DFT results

| crystal | symmetry | system | theory | density of states N(E) averaged over approximately E_F ± 0.4 eV [states/eV per atom] |
|---|---|---|---|---|
| MgAu7Al2 | Fmmm, orthorhombic | Ag-on-Au substitution (AgAu) (11-fold site), 1/21 substitution | OFR2 | 0.293 |